Simulation summary

CCSD(T)//ωB97X-D3(BJ) run on gas-phase dissociative electron attachment e⁻ + SnMe3(NCO) → SnMe2(NCO) + CH3⁻ (remark: not checked against measurements) finished: thermochemical threshold energy at 0 K = 2.95 eV
PBE0-D3(BJ)/SMD//B3LYP-D4 run on aqueous cleavage of the Ge-Ge bond of GeH-Ge at a corner of a ten-atom cage cut from germanium and capped with H, as on a (111) face (a cluster model of germanium) by HF, plus 3 explicit H2O, etchant conc. 1 M, proceeding directly with no adduct on a path other than the lowest found (remark: this method missed its lab check; rough, as a constrained structure stands in for a saddle; ωB97M-V's barriers for Ge and SiGe are far above those from measured etch rates) finished: Gibbs energy barrier at 25 °C (largest rise from the reactants or any minimum reached first) = 189.1 kJ/mol
PBEsol on r2SCAN+rVV10 geometries run on freestanding ZrO₂ membrane with (111) faces and 5 cation layers, derived from the cubic Fm-3m polymorph, 45 Å² surface cell, 1 HF added to each of the top and bottom faces (remark: not checked against measurements; the film left that phase as it relaxed, and what it became depends on the search; sensitive to the arrangement of H) finished: magnitude of the difference between its faces' vacuum levels = 0.00 eV
r2SCAN+rVV10 run on Al/Ag(100), single adatom at a close-packed step (remark: this method missed its lab check on barriers) finished: hopping barrier on the upper terrace = 0.631 eV, hopping barrier along the step's foot = 0.419 eV, barrier for descending the step by a hop, from its upper edge = 0.804 eV, Ehrlich-Schwoebel barrier by a hop (descent saddle less terrace saddle) = 0.256 eV, barrier for descending the step by exchange, from its upper edge = 0.263 eV, Ehrlich-Schwoebel barrier by exchange (descent saddle less terrace saddle) = -0.284 eV
RPBE on r2SCAN geometries run on Au on Ta's site in amorphous Ta39Al14N47, mean over sites (remark: not checked against measurements; a learned potential made the glass; some hops don't start from their lowest state; sites were chosen for an easy hop of the host's atom) finished: barrier to hop into a neighbouring Ta vacancy = 0.63 eV
harmonic transition-state theory on optB88-vdW//rev-vdW-DF2 run on dissociation of SiF₃N(CH₃)₂* into SiF₂N(CH₃)₂* and F* on the Si-terminated HfSi(210) surface (lattice parameters b < c < a) (remark: the same calculation in rev-vdW-DF2 missed its lab check on barriers; the barrier may be too low, as DFT didn't follow the whole path; DFT didn't follow the whole path) finished: log10 of the forward rate constant in s⁻¹ (200 °C) = 9.9, log10 of the forward rate constant in s⁻¹ (300 °C) = 10.2, log10 of the forward rate constant in s⁻¹ (400 °C) = 10.5, log10 of the backward rate constant in s⁻¹ (300 °C, per site at unit coverages) = 2.0, log10 of the reaction probability per collision from the gas (300 °C) = -0.1
r2SCAN+rVV10 run on bare MgO(100) surface with no adsorbates, band of the umbrella of CH3 bonded to N (mixed with the antisymmetric deformation of CH3 bonded to Si; 2 modes per cell) at the reacting site after the step SiMe3(NMe2) → SiMe3* + NMe2*, 1.4 nm² supercell (remark: not checked against measurements; the product may have lower forms) finished: infrared intensity (per cell, field normal to the surface) = 4.5 km/mol
hybrid DFT (HSE06) run on monoclinic hafnia, substitutional Zr on the Hf site (ZrHf) (remark: less sure for a partly filled d or f shell; the host's gap may be too narrow) finished: transition level below conduction band (0/-1) = 0.15 eV
RPBE run on Mn diffusion along the coincidence interface of Cu(111) with Al-terminated wurtzite AlN(0001), matched at 13:9 surface cells, rotated by 13.9°, AlN strained by -2.2% and -2.2% (remark: the same calculation in r2SCAN missed its lab check; an idealized interface) finished: activation energy including any defect formation (along [-101]) = 1.65 eV, activation energy including any defect formation (along [1-21]) = 1.65 eV, activation energy in the easiest direction minus the bulk's = 0.00 eV, activation energy in the easiest direction minus the bulk's, plus the segregation energy = -0.07 eV
DFT (r2SCAN) run on P42/mnm SnO₂ containing 5.7×10²⁰ P atoms/cm³ in place of 2.08% of the Sn atoms, neutral dopants arranged periodically, fixed undoped r2SCAN cell, without spin-orbit interaction (remark: the same calculation in HSE06 missed its lab check) finished: rise of the absorption edge (undoped host with as many electrons in rigid bands) = 1.027 eV, optical effective mass (undoped host with as many electrons in rigid bands) = 0.344 m_e, unscreened plasma energy (undoped host with as many electrons in rigid bands) = 1.52 eV
LAK on r2SCAN geometries run on Ga-Zn-O in the amorphous phase (Ga:Zn at. ratio 1:5), O atom (bonded to 1 Ga and 3 Zn at 1.84 to 2.14 Å) (the higher in coupling of 2 such), non-defective cell, melt-quench realization 3 (remark: such values missed their lab check; a learned potential made the glass) finished: quadrupole coupling C_Q of ¹⁷O = 3.11 MHz
DFT (PBEsol) run on copper (Cu) (Fm3̄m, No. 225), random distribution of Br on the Cu sublattice, concentration of 2.9 per 100 host sites finished: density = 9.15 g/cm³, volume change from the perfect crystal with as many sites (uncertain by 0.5 points or more) = 3.2 %
HSE06 on r2SCAN+rVV10 geometries run on polar orthorhombic (Pca21) ZrO₂ with Nd on 6.25% of the cation sites and compensating vacancies on 1.56% of the O sites, (001) film, in-plane biaxial strain -2%, a single quasi-random Zr₃₀Nd₂O₆₃ configuration, best (lowest) unconstrained path found for reversing P in 32 f.u. (remark: not checked against measurements) finished: switching barrier = 39.4 meV per formula unit
LAK on r2SCAN geometries run on amorphous In-Ga oxide (In:Ga = 1:5), Ga atom (bonded to 4 O; 3.73 Å from the defect) at an O vacancy with one H 4.1 Å away (charge +1; as H on metal; the missing O was bonded to 3 Ga; the metals nearest to the vacant site are Ga at 2.2 Å, Ga at 2.6 Å, Ga at 2.9 Å, Ga at 3.1 Å and Ga at 3.1 Å) (remark: such values missed their lab check; a learned potential made the glass) finished: quadrupole coupling C_Q of ⁷¹Ga = -18.2 MHz
DFT (r2SCAN) run on CuAu-I ordered GaInAs₂ (P4̄m2, No. 115), vacancy-Si pair (VIn–SiIn), In and Ga in alternate (001) planes (the real alloy is mostly random), charge -1, Cs symmetry, atom: the defect's Si, with 4 As as neighbours (remark: a nearby empty level may soften the modes too much) finished: single-atom (Einstein) wavenumber (stiffest axis, with all other atoms held) = 333 cm-1, single-atom (Einstein) wavenumber (middle axis, with all other atoms held) = 313 cm-1, single-atom (Einstein) wavenumber (softest axis, with all other atoms held) = 308 cm-1
rev-vdW-DF2 run on bare wurtzite ZnO(10-10), ordered monolayer of the thiol C11H24OS (R-SH → RS* + H*, R = 11-hydroxyundecyl, H* on a surface anion) (remark: this kind of calculation missed its lab check) finished: packing density with the lowest energy per molecule (out of 2.98, 3.98 and 4.47) = 2.98 molecules/nm²
HSE06 (partly with r2SCAN force constants) + T-matrix and Boltzmann transport run on ZB indium(III) arsenide, substitutional Au on the In site (AuIn), neutral defect with 2 unpaired electrons, concentration 1 × 10²⁰ cm⁻³ (remark: the same calculation in r2SCAN missed its lab check; leaves out scattering by the defect's spin or reorientation; from a small supercell, whose images affect the defect strongly) finished: reduction of the lattice thermal conductivity at 300 K = 67 %, added thermal resistivity at 300 K = 74 m K/kW
r2SCAN+rVV10 with HSE06 band edges + a hydrogenic model with r2SCAN's band mass run on BiSbTe₃ (P2/m, No. 10), Si interstitial (Siᵢ), atomically ordered alloy, growth limit most favourable to defect formation, silicon chemical potential of -0.1 eV measured from the element (remark: an unsure finite-size correction; a lower state may be missing; not checked against measurements) finished: formation energy with Fermi level at valence band top (charge 0) = 2.41 eV
r2SCAN+rVV10 run on H-covered 4H-SiC(11-20), neutral S atom on C's site, 1.07 nm² cell (remark: its k-points omit Γ, so the gap may be too wide) finished: highest occupied level of the slab (with S in the second atomic layer, relative to vacuum) = -3.98 eV, lowest unoccupied level of the slab (with S in the second atomic layer, relative to vacuum) = -2.85 eV, highest occupied level of the slab (with S in the third atomic layer, relative to vacuum) = -3.12 eV, lowest unoccupied level of the slab (with S in the third atomic layer, relative to vacuum) = -2.04 eV
PBEsol ΔSCF on r2SCAN+rVV10 geometries run on H-terminated Si₀.₅Ge₀.₅(100)-(2×1) (one H per dimer atom), C atom (in C2H5Zn; bonded to 2 H, C and Zn) of the adsorbed product of the step Si-H* + ZnEt2 → Si-ZnEt* + C2H6, surface coverage 0.82 nm⁻² (remark: its lab check passed, but had no case like this; one random arrangement of the alloy; the product may have lower forms) finished: core-level C 1s binding energy (from the vacuum level of the adsorbate-free surface, calibrated to one measured line) = 288.50 eV
ωB97M-V/C-PCM//B3LYP-D4 run on Si–O bond cleavage in SiF₃-OZr(OH)₃ (zirconium silicate cluster model) by HF₂⁻ in aqueous solution, associative attack at 1 molar etchant, with 3 more water molecules included explicitly (remark: this method missed its lab check; includes the metal's uptake of water; the metal may hold too few waters; forms with a further bridge, which can be much lower, were left out) finished: Gibbs energy of the third intermediate relative to the separated reactants (adduct, 25 °C) = -109.0 kJ/mol, Gibbs energy of the fourth transition state relative to the separated reactants (Si-O breaks, 25 °C) = -57.8 kJ/mol, Gibbs energy of the product complex relative to the separated reactants (25 °C) = -66.7 kJ/mol
LAK with a full core hole on r2SCAN geometries run on In-Zn-O in the amorphous phase (In:Zn at. ratio 1:3), O atom (neighbours In at 2.03 Å (which has 6 O), In at 2.07 Å (5 O), In at 2.10 Å (6 O)), melt-quench model no. 7, without defects, 1 eV smearing, energy calibration from the experimental ZnO peak position (remark: such values missed their lab check; a learned potential made the glass) finished: onset of the O K-edge absorption (where the cross-section reaches 0.25 Mb) = 531.41 eV, centroid of the O K-edge absorption (over 528 to 548 eV) = 538.53 eV, peak energy of the O K-edge absorption (1st of 4 peaks) = 533.9 eV, peak energy of the O K-edge absorption (2nd of 4 peaks) = 538.6 eV, peak energy of the O K-edge absorption (3rd of 4 peaks) = 543.0 eV, peak energy of the O K-edge absorption (4th of 4 peaks) = 546.4 eV
r2SCAN+rVV10//rev-vdW-DF2 run on H₂O(ads) on (CH₃)₃CN-precovered Mo(321) with a (CH₃)₃CN areal density of 3.0 × 10^14 cm⁻², 1.67 nm² surface supercell (remark: the same calculation in rev-vdW-DF2 missed its lab check on clean surfaces; the layer rearranges into a lower form than its reference; the search may have missed a lower arrangement of the layer) finished: adsorption energy (negative if bound) = -0.89 eV
LAK on r2SCAN geometries run on amorphous multicomponent oxide with In, Ga and Zn cations in a mole ratio of 2:3:1, In atom (bonded to 6 O; to 5 O without the defect; 2.66 Å from the defect) at interstitial H (charge -1; as a hydroxyl; nearest metals In at 2.6 Å, In at 2.7 Å, In at 2.7 Å, In at 2.8 Å and In at 2.9 Å) (remark: such values missed their lab check, which had only other elements; a learned potential made the glass; it may ionize in a larger cell; metals trap two of the electrons, and in HSE06 such forms are almost never as stable as charge +1; includes a lasting rearrangement of the glass) finished: quadrupole coupling C_Q of ¹¹⁵In = 164 MHz